First-principles data

## am-InGaZnO4, O atom (bonded to 1 In and 3 Zn; 2.98 Å from the defect) at an O vacancy (charge +2; the missing O was bonded to 1 Ga and 2 Zn; nearest metals Zn at 2.0 Å, Zn at 2.0 Å, Ga at 2.6 Å, Ga at 2.9 Å and In at 3.7 Å)
LAK on r²SCAN geometries results
remark: such values missed their lab check; a learned potential made the glass; includes a lasting rearrangement of the glass
C_Q (e²qQ/h) of ¹⁷O: -2.95 MHz